As<sub>2</sub>Au<sub>4</sub>Ba (#12) was studied in r²SCAN+rVV10 (remark: elastically unstable), where its elastic constant (C46) equals 3.0 GPa.
Ag<sub>5</sub>MgO<sub>6</sub>Sb (#163) was studied in r²SCAN, where its elastic constant (C11) equals 179 GPa, its elastic constant (C12) equals 92.3 GPa, its elastic constant (C13) equals 78.9 GPa, its elastic constant (C33) equals 297 GPa, its elastic constant (C44) equals 15.9 GPa and its elastic constant (C15) equals 2.4 GPa.
Within r²SCAN, CaMg<sub>2</sub>N<sub>2</sub> (#164) is found to have an elastic constant (C11) of 232 GPa, an elastic constant (C12) of 64.8 GPa, an elastic constant (C13) of 55.9 GPa, an elastic constant (C33) of 187 GPa, an elastic constant (C44) of 96.0 GPa and an elastic constant (C14) of -31.2 GPa.
Within r²SCAN, Ba<sub>2</sub>NNi<sub>2</sub>Sn<sub>2</sub> (#12) is found to have an elastic constant (C44) of 26.7 GPa, an elastic constant (C55) of 22.2 GPa, an elastic constant (C66) of 25.6 GPa, an elastic constant (C15) of -7.0 GPa, an elastic constant (C25) of 5.3 GPa and an elastic constant (C35) of 1.1 GPa.